| formula | space group | case | method | theoretical min. direct gap [eV] |
|---|---|---|---|---|
| Pt3ZnO6 | Cmmm | +1.5% uniaxial strain along [100], other dimensions held | HSE06@PBE | 1.293 |
| SnHfO4 | P-42_1m | uniaxially strained by -1.5% along [110] | r²SCAN+rVV10 | 3.339 |
| Al4PSb3 | Pmm2 | (001) biaxial strain, ε = -1% | PBE0 | 1.995 |
| FeTeS | Pmn2_1 | applied [001]–[100] shear of +6.75% | r2SCAN | 0.801 |